DFT results

4H-silicon carbide, Al_Si–Al_Si center, 4H polytype, charge 0, spin 1, on the quasi-cubic site of Si and the quasi-cubic site of Si, about Cs symmetry, nucleus: C with 3 Si at 1.85 to 1.86 Å and 1 Al at 2.00 Å, 3.15 Å from the atom with the most spin, mean of 2 alike / HSE06 (remark: the ground state is unsure; probably depends on the cell's size) / A_iso(¹³C): 7.87 MHz / anisotropic ¹³C HFC A_aniso (A∥ = A_iso + 2A_aniso): 6.15 MHz / atomic spin population (Voronoi partitioning): 0.146 electrons / Ns↑ − Ns↓ in the atom's PAW sphere: 0.005 electrons / Np↑ − Np↓ in the atom's PAW sphere: 0.086 electrons